| Compound | Space group | System | Method | Result |
|---|---|---|---|---|
| scandium phosphide | P-6m2, hexagonal | +3% [11-20] uniaxial strain | HSE06 hybrid DFT | density of states within about 0.2 eV of the Fermi level 0.066 states/eV per atom |
| NbRh | P2/m, monoclinic | - | BEEF-vdW | density of states within about 0.2 eV of the Fermi level 1.020 states/eV per atom |
| La4O3 | I4/mmm | - | HSE06 hybrid DFT | density of states within about 0.2 eV of the Fermi level 0.458 states/eV per atom |
| cubic BaO3V | - | -3% [111] uniaxial strain | LAK | density of states within about 0.2 eV of the Fermi level 0.290 states/eV per atom; spin polarisation near the Fermi level 99.65 % |
| AuInOSe | P4mm, tetragonal | - | r2SCAN meta-GGA | density of states within about 0.2 eV of the Fermi level 0.319 states/eV per atom |
| CoSSeSn3Ti3 | P-6, hexagonal | - | HISS+SOC | density of states within about 0.2 eV of the Fermi level 0.475 states/eV per atom |
| MnGe | Pm-3m | on the lattice of MnSi | r2SCAN meta-GGA | density of states within about 0.2 eV of the Fermi level 0.802 states/eV per atom; mean Fermi velocity 3.308 10⁵ m/s; spin polarisation near the Fermi level -75.55 %; shear modulus (Hill average) 84.15 GPa; Young's modulus (Hill average) 233.6 GPa; elastic constant C11 449.1 GPa |
| GeLaRu | P4/nmm, tetragonal | - | HSE06 hybrid DFT | density of states within about 0.2 eV of the Fermi level 0.684 states/eV per atom |
| Cu7Pb | Fm-3m, cubic | - | DFT-LDA | density of states within about 0.2 eV of the Fermi level 0.300 states/eV per atom |
| Ce2Pt4Sn3Zn | P-4m2, tetragonal | - | PBEsol+SOC | density of states within about 0.2 eV of the Fermi level 2.103 states/eV per atom; largest spin moment on one atom 0.637 μB; largest orbital moment on one atom, in size 0.703 μB |
| Cu2HgSc3 | P4/mmm, tetragonal | - | GGA-PBEsol | density of states within about 0.2 eV of the Fermi level 0.741 states/eV per atom |
| Mo2Ru3 | P3m1 | at 12 GPa | LDA (VWN) | density of states within about 0.2 eV of the Fermi level 0.864 states/eV per atom |